Calculated properties

Within RPBE, the ErPdGa (101) surface (Pnma) (remark: on (101), next to Er, at a higher saddle than the lowest, with the bond at 1.50 Å) is found to have a transition-state energy for splitting O2 in RPBE of -3.32 eV.